Computed values

amorphous InGaZnO4 quenched at 3 K/ps, O atom (bonded to 2 In and 1 Ga; 3.68 Å from the defect) at interstitial H (charge -1; as a hydroxyl; nearest metals Ga at 2.4 Å, In at 2.7 Å, Ga at 2.7 Å, In at 2.9 Å and Ga at 3.2 Å) by r2SCAN (remark: not checked against measurements; a learned potential made the glass; it may ionize in a larger cell; metals trap two of the electrons, and in HSE06 such forms are almost never as stable as charge +1; without the cell's charged background, about 0.2 eV higher per unit of positive charge; with the core hole its sign may differ) => initial-state ΔBE(O 1s) vs. the O mean in the defect-free film -0.34 eV, defect-induced initial-state shift in the O 1s binding energy of the same atom 0.10 eV
Q³ α-cristobalite SiO2(101) surface (4.9 SiOH nm⁻²), band of the Si-O stretch of OH bonded to Si (mixed with the bend of OH bonded to Si; motion of the slab's own bonds; 4 modes per cell) at the reacting site before the step O-H* + Ru(EtCp)(dmpd) → O-Ru(EtCp)* + Hdmpd (dmpd = 2,4-dimethylpentadienyl), slab model with a cell area of 1.6 nm² by r2SCAN+rVV10 (remark: such values missed their lab check in r2SCAN+rVV10) => minimum harmonic wavenumber among the band's modes 891 cm⁻¹, harmonic wavenumber of the highest mode in the band 952 cm⁻¹